First-principles data

Task: estimate the r²SCAN ΔSCF on r²SCAN+rVV10 geometries result for a C atom (bonded to 3 H and N; 1.9 Å above the adsorbate-free surface's top heavy atom) of intact adsorbed SiMe3(NMe2) on bare β-Si3N4(0001) (coverage 0.67 per nm²) (remark: not checked against measurements; the surface is metastable, as it has a lower form; at best metastable, as a reacted form is lower).
Answer: C 1s binding energy shift vs. C bound to 3 H and N in gas-phase DMATMS -0.19 eV, initial-state shift ΔE_init(C 1s) relative to C bonded to 3 H and N in a free Me3SiNMe2 molecule 1.17 eV and core-hole screening contribution to the C 1s BE shift with respect to C bonded to 3 H and one N in the free Me3SiNMe2 molecule -1.36 eV

Q: What does PBEsol ΔSCF on r²SCAN+rVV10 geometries give for a C atom (bonded to 3 H and N) of intact adsorbed MeNH2 on uncovered (0001) face of ruthenium (areal coverage of 0.99 per square nanometer) (remark: not checked against measurements)?
A: The core-level C 1s binding-energy shift (relative to C bonded to 3 H and N in gaseous MeNH2, after adding the adsorbate-free surface's work function) is -0.89 eV.

Task: estimate the r²SCAN ΔSCF on r²SCAN+rVV10 geometries result for a C atom (in a molecule with no bond to the surface; bonded to 2 H, C and I) of intact adsorbed EtI on SiO₂ (amorphous, 4.1 surface OH per nm²) (areal coverage of 0.69 per square nanometer) (remark: not checked against measurements; one small patch, and a learned potential made the glass; the surface is metastable, as it has a lower form).
Answer: core-level C 1s binding-energy shift (relative to C bonded to 2 H, C and I in gaseous EtI) -0.60 eV, initial-state part of the C 1s shift (relative to C bonded to 2 H, C and I in gaseous EtI) 0.26 eV and final-state (screening) part of the C 1s shift (relative to C bonded to 2 H, C and I in gaseous EtI) -0.86 eV

Q: What does r²SCAN ΔSCF on r²SCAN+rVV10 geometries give for a C atom (in C8H10O2Ru; bonded to O and Ru, and to 3 W of the surface; C-O 1.31 Å, C-Ru 2.03 Å, C-surface W 2.19 to 2.33 Å) of reacted tricarbonyl(2,3-dimethylbutadiene)ruthenium (split into C8H10O2Ru (on W) and CO (on W)) on uncovered (110) face of tungsten (areal coverage of 0.88 per square nanometer) (remark: not checked against measurements; other products may be lower)?
A: The C 1s core-level shift (work function of the adsorbate-free surface added) with respect to C bound to O and Ru in gaseous Ru(dmbd)(CO)₃ is -3.25 eV, the initial-state part of the C 1s shift (relative to C bonded to O and Ru in gaseous Ru(dmbd)(CO)3, after adding the adsorbate-free surface's work function) is 0.17 eV and the final-state (screening) part of the C 1s shift (relative to C bonded to O and Ru in gaseous Ru(dmbd)(CO)3, after adding the adsorbate-free surface's work function) is -3.42 eV.

Task: estimate the HSE06 ΔSCF on r²SCAN+rVV10 geometries result for a C atom (in C9H24HfN3; bonded to 3 H and C; one of 3 alike) of the adsorbed product of the step O-H* + Hf(NEtMe)4 → O-Hf(NEtMe)3* + HNEtMe on hydroxyl-terminated α-Al₂O₃(0001) at a bridging OH coverage of 15.3 nm⁻² (areal coverage of 0.73 per square nanometer) (remark: not checked against measurements; the product may have lower forms).
Answer: C 1s photoelectron peak shift on the binding-energy scale, taking C bonded to 3 H and one C in vapor-phase TEMAH as zero -1.44 eV

Q: What does PBEsol ΔSCF on r²SCAN+rVV10 geometries give for a C atom (bonded to H and 2 C, and to 2 Ru of the surface; one of 2 alike) of intact adsorbed MgCp2 on bare RuAl(110) (coverage 1.00 per nm²) (remark: not checked against measurements; partly dissociated, with a bond stretched by over 18%; at best metastable, as a reacted form is lower)?
A: The core-level C 1s binding-energy shift (relative to C bonded to H, 2 C and Mg in gaseous MgCp2, after adding the adsorbate-free surface's work function) is -0.52 eV.

Q: What does RPBE ΔSCF on r²SCAN+rVV10 geometries give for a C atom (in C11H13Hf; bonded to H, 2 C and Hf; one of 10 alike) of reacted HfCp2Me2 (split into C11H13Hf (on O) and CH3 (on Mo)) on Mo(110), with half a layer of O in threefold hollows (2×1) (coverage 0.89 per nm²) (remark: not checked against measurements; other products may be lower)?
A: The core-level C 1s binding-energy shift (relative to C bonded to H, 2 C and Hf in gaseous HfCp2Me2, after adding the adsorbate-free surface's work function) is -0.57 eV.

Task: estimate the HSE06 ΔSCF on r²SCAN+rVV10 geometries result for a C atom (in CH3; bonded to 3 H, and to Si of the surface; one of 2 alike) of reacted InMe3 (split into CH3In (on Si) and 2 × CH3 (on Si)) on adsorbate-free Si(100) with buckled Si-Si dimers in a p(2×2) arrangement (areal coverage of 0.85 per square nanometer) (remark: not checked against measurements; other products may be lower).
Answer: C 1s core-level shift relative to C bonded to 3 H and In in gas-phase InMe3 -0.39 eV

Task: estimate the HSE06 ΔSCF on r²SCAN+rVV10 geometries result for a C atom (in C9H24HfN3; bonded to 3 H and N; C-N 1.48 Å; one of 2 alike) of the adsorbed product of the step Hf(NEtMe)4 → Hf(NEtMe)3* + NEtMe* on bare m-HfO₂(1̄11) surface (areal coverage of 0.76 per square nanometer) (remark: not checked against measurements; the product may have lower forms).
Answer: C 1s CLS (reference: C bound to 3 H and 1 N in gas-phase TEMAHf) 0.01 eV

Q: What does HSE06 ΔSCF on r²SCAN+rVV10 geometries give for a C atom (in C2H5; bonded to 2 H and C, and to Si of the surface) of reacted AlEt3 (split into C4H10Al (on Ge) and C2H5 (on Si)) on buckled-dimer Si₀.₅Ge₀.₅(100)p(2×2) surface without adsorbates (areal coverage of 0.82 per square nanometer) (remark: not checked against measurements; one random arrangement of the alloy; other products may be lower)?
A: The carbon 1s core-electron binding energy shift (ΔCEBE) from C bonded to 2 H, C and Al in an isolated Al(C₂H₅)₃ molecule is -0.59 eV.

Q: What does r²SCAN ΔSCF on r²SCAN+rVV10 geometries give for a C atom (bonded to 3 H and N; one of 8 alike) of intact adsorbed Sn(NMe2)4 on Ir(111)-(2×2) with 0.25 ML of O in fcc sites (areal coverage of 0.98 per square nanometer) (remark: not checked against measurements; partly dissociated, with a bond stretched by over 18%)?
A: The vacuum-referenced C 1s binding-energy shift (using the adsorbate-free surface work function) relative to C bonded to 3 H and N in gaseous Sn(NMe2)4 is -1.02 eV, the C 1s initial-state CLS (vs. C bonded to 3 H and N in gas-phase TDMASn, adsorbate-free surface work function added) is 1.17 eV and the final-state (screening) part of the C 1s shift (relative to C bonded to 3 H and N in gaseous Sn(NMe2)4, after adding the adsorbate-free surface's work function) is -2.19 eV.

Task: estimate the PBEsol ΔSCF on r²SCAN+rVV10 geometries result for a C atom (bonded to 2 H, O and C) of intact adsorbed EtOH on bare NiSi(010), in the setting Pnma, whose b is the shortest axis (coverage 0.89 per nm²) (remark: not checked against measurements; the thin slab distorts; the surface is metastable, as it has a lower form).
Answer: core-level C 1s binding-energy shift (relative to C bonded to 2 H, O and C in gaseous EtOH, after adding the adsorbate-free surface's work function) -0.68 eV